Simulation summary

Q: What does r2SCAN+rVV10 give for LuAsO4 (lutetium arsenate) (space group No. 141)?
A: The directional harmonic mean hole mass ⟨1/m_h*⟩⁻¹ is 2.622 mₑ.

Task: estimate the DFT (PBEsol) result for ordered Zr0.8Ti0.2O2 (space group No. 166).
Answer: directional harmonic mean hole mass ⟨1/m_h*⟩⁻¹ 0.854 mₑ

Task: estimate the DFT-LDA result for TiSiO4 (titanium orthosilicate) (space group No. 65).
Answer: directional harmonic mean hole mass ⟨1/m_h*⟩⁻¹ 1.778 mₑ, G_Hill 152.7 GPa and Hill-averaged Young's modulus 386.6 GPa

Task: estimate the optB88-vdW result for Ba3 O9 Sn1 Ti2 (space group No. 123).
Answer: directional harmonic mean hole mass ⟨1/m_h*⟩⁻¹ 1.206 mₑ

Q: What does DFT (PBE) give for willemite-II silicon nitride (remark: doubtful)?
A: The directional harmonic mean hole mass ⟨1/m_h*⟩⁻¹ is 1.354 mₑ.

In the lab, unstrained GaN (wurtzite, P63mc) shows a hole mass of 0.8 m_e.
Task: estimate the DFT (PBEsol) result for GaN (gallium nitride) ((0001) plane strained biaxially by +3%, remaining dimensions unchanged).
Answer: directional harmonic mean hole mass ⟨1/m_h*⟩⁻¹ 0.333 mₑ, E_strain 27.69 meV per atom and average in-plane stress (σ_xx + σ_yy)/2 (tensile > 0) 12.33 GPa

Task: estimate the DFT (PBE) result for B1 O4 Sb1 (space group No. 141).
Answer: directional harmonic mean hole mass ⟨1/m_h*⟩⁻¹ 1.753 mₑ

Task: estimate the optB88-vdW result for Ga2SeS (space group P-6m2) (-1% uniaxial strain along [1-100]).
Answer: directional harmonic mean hole mass ⟨1/m_h*⟩⁻¹ 0.292 mₑ

Task: estimate the mBJ result for ordered ZnSn0.5Ge0.5O3 (space group No. 146) (remark: doubtful).
Answer: directional harmonic mean hole mass ⟨1/m_h*⟩⁻¹ 2.848 mₑ

Q: What does DFT (PBE) give for Al1 Bi1 Fe2 O6 (space group No. 146) ((0001)-plane biaxial strain: -2.4%)?
A: The directional harmonic mean hole mass ⟨1/m_h*⟩⁻¹ is 1.849 mₑ, the maximum spin magnetic moment on a single atom is 3.475 μ_B, the E_strain is 12.76 meV per atom and the average in-plane stress (σ_xx + σ_yy)/2 (tensile > 0) is -7.266 GPa.

Task: estimate the DFT (PBE) result for Mo1 O9 W2 (space group No. 65) (uniaxial [100] strain of +2%) (remark: doubtful: the gap is so narrow that the bands may be inverted).
Answer: directional harmonic mean hole mass ⟨1/m_h*⟩⁻¹ 1.977 mₑ

Q: What does r2SCAN meta-GGA give for Cs2PtI6 (space group Fm-3m) (+2.4% biaxial strain in the (111) plane) (remark: doubtful)?
A: The directional harmonic mean hole mass ⟨1/m_h*⟩⁻¹ is 1.029 mₑ.

Q: What does rSCAN give for K5CuSe3 (space group P-62m) (remark: doubtful)?
A: The directional harmonic mean hole mass ⟨1/m_h*⟩⁻¹ is 4.770 mₑ.

Task: estimate the DFT-LDA result for Al1 Ga2 N3 (space group No. 156) (uniaxial [11-20] strain of +1.2%).
Answer: directional harmonic mean hole mass ⟨1/m_h*⟩⁻¹ 0.639 mₑ, E_strain 1.501 meV per atom and uniaxial stress (tension positive) 3.673 GPa

Q: What does DFT-LDA give for O2 Sc2 Se1 (space group No. 139)?
A: The directional harmonic mean hole mass ⟨1/m_h*⟩⁻¹ is 0.478 mₑ, the G_Hill is 41.69 GPa, the Hill-averaged Young's modulus is 111.7 GPa, the elastic stiffness coefficient c11 is 261.9 GPa and the elastic stiffness coefficient c12 is 69.47 GPa.

Q: What does DFT (PBEsol) give for Na3ScF6 (sodium hexafluoroscandate) (space group No. 225) (keeping the Na3AlF6 lattice) (remark: doubtful: a control may not isolate what it is meant to, or may not be quite as described)?
A: The directional harmonic mean hole mass ⟨1/m_h*⟩⁻¹ is 3.185 mₑ.

Q: What does DFT (PBE) give for tetragonal potassium hexachlorostannate (uniaxial [001] strain of -3%) (remark: doubtful)?
A: The directional harmonic mean hole mass ⟨1/m_h*⟩⁻¹ is 1.743 mₑ.

Q: What does DFT-LDA give for In2GaAlO6 (space group Cm) (-3.6% biaxial strain in the (100) plane) (remark: doubtful)?
A: The directional harmonic mean hole mass ⟨1/m_h*⟩⁻¹ is 1.555 mₑ.

Task: estimate the DFT (PBEsol) result for C1 Li4 O6 Ti1 (space group No. 5) ((001) plane strained biaxially by -3%, remaining dimensions unchanged).
Answer: directional harmonic mean hole mass ⟨1/m_h*⟩⁻¹ 1.880 mₑ, E_strain 11.51 meV per atom and average in-plane stress (σ_xx + σ_yy)/2 (tensile > 0) -6.723 GPa

Q: What does DFT (PBE) give for Ga1 N4 Sc2 Y1 (space group No. 8) (under 16 GPa pressure)?
A: The directional harmonic mean hole mass ⟨1/m_h*⟩⁻¹ is 0.533 mₑ.

Q: What does DFT (PBE) give for TlCdI3 (thallium cadmium triiodide) (space group No. 63) (remark: doubtful)?
A: The directional harmonic mean hole mass ⟨1/m_h*⟩⁻¹ is 0.953 mₑ.

Task: estimate the DFT (PBEsol) result for GaAl4As5 (space group R3m).
Answer: directional harmonic mean hole mass ⟨1/m_h*⟩⁻¹ 0.195 mₑ

Task: estimate the optB88-vdW result for ordered Hf0.5Ti0.5S2 (space group No. 164) (uniaxial [0001] strain of +2.4%).
Answer: directional harmonic mean hole mass ⟨1/m_h*⟩⁻¹ 0.232 mₑ, E_strain 1.507 meV per atom and uniaxial stress (tension positive) 0.898 GPa

Task: estimate the GLLB-SC result for vacancy-ordered double perovskite rubidium hexabromostannate ((110)-plane biaxial strain: +0.5%) (remark: doubtful).
Answer: directional harmonic mean hole mass ⟨1/m_h*⟩⁻¹ 1.538 mₑ

Q: What does r2SCAN meta-GGA give for cubic perovskite calcium titanate (remark: doubtful)?
A: The directional harmonic mean hole mass ⟨1/m_h*⟩⁻¹ is 1.161 mₑ.

Task: estimate the DFT-LDA result for Au1 Br1 I1 Li1 (space group No. 156).
Answer: directional harmonic mean hole mass ⟨1/m_h*⟩⁻¹ 0.581 mₑ

Q: What does DFT (PBE) give for O5 Sn1 W1 (space group No. 107) (remark: doubtful)?
A: The directional harmonic mean hole mass ⟨1/m_h*⟩⁻¹ is 1.550 mₑ.

Task: estimate the PBE+SOC result for AlB5P6 (space group Cm) (remark: doubtful: the gap is so narrow that the bands may be inverted).
Answer: directional harmonic mean hole mass ⟨1/m_h*⟩⁻¹ 0.395 mₑ

Task: estimate the DFT (PBEsol) result for NaReO4 (sodium perrhenate) (space group No. 88).
Answer: directional harmonic mean hole mass ⟨1/m_h*⟩⁻¹ 3.056 mₑ

Task: estimate the DFT (PBE) result for C6 Si5 Sn1 (space group No. 8) (uniaxial [001] strain of +1.5%).
Answer: directional harmonic mean hole mass ⟨1/m_h*⟩⁻¹ 0.683 mₑ, E_strain 3.430 meV per atom and uniaxial stress (tension positive) 6.606 GPa

Task: estimate the WC result for MgGeN2 (space group R-3m).
Answer: directional harmonic mean hole mass ⟨1/m_h*⟩⁻¹ 0.649 mₑ, G_Hill 151.2 GPa, Hill-averaged Young's modulus 355.7 GPa, elastic stiffness coefficient c11 431.8 GPa and elastic stiffness coefficient c12 100.2 GPa

Task: estimate the PBE+U result for O9 Pb3 Sn1 Zr2 (space group No. 38) (remark: doubtful).
Answer: directional harmonic mean hole mass ⟨1/m_h*⟩⁻¹ 1.764 mₑ